DFT results

- LaKO2 (R3m): GGA-PBEsol mean electron effective mass 0.50 m_e
- ordered Zr0.5Ti0.5S2Br2 (C2): rVV10 (remark: doubtful) mean electron effective mass 2.23 m_e
- MgK2GeSe4 (I-42m): AM05 mean electron effective mass 0.56 m_e
- CsLiS (R-3m): GGA-PBEsol mean electron effective mass 0.40 m_e